[DFT-r2SCAN] zircon-type TiSiO4: electron effective mass m* = 5.45 m_0